Simulation summary

At the PBEsol+DMFT level, Co₅PdNi₂ in R3m (under 15 GPa pressure) shows a highest long-lived on-site d-electron moment in the paramagnetic (PM) phase of 0.807 μB, an instantaneous d-shell moment (maximum over sites) of 1.621 μB and an effective mass enhancement of 2.037. According to PBEsol+DMFT, Sr₂FeIr₄Ge₃ in P-4m2 (-1.5% strain applied along the [110] axis) has a highest long-lived on-site d-electron moment in the paramagnetic (PM) phase of 2.495 μB and an instantaneous d-shell moment (maximum over sites) of 2.732 μB. At the PBEsol+DMFT level, Zn₂CrS₄ in Fmm2 shows a highest long-lived on-site d-electron moment in the paramagnetic (PM) phase of 2.069 μB and an instantaneous d-shell moment (maximum over sites) of 2.525 μB. According to PBEsol+DMFT, Y₅Rh₂O₁₂ in C2/m (under 8 GPa pressure) has a highest long-lived on-site d-electron moment in the paramagnetic (PM) phase of 0.842 μB, an instantaneous d-shell moment (maximum over sites) of 1.532 μB and an effective mass enhancement of 2.262.